Simulation summary

LaZrSn in I4/mmm, no. 139 by r2SCAN → electrons per atom (filled shells, Sn 5s) 1.3, band centre from the Fermi level (filled shells, Sn 5s) -7.28 eV, electrons per atom (filled shells, Sn 5p) 3.1, band centre from the Fermi level (filled shells, Sn 5p) -1.92 eV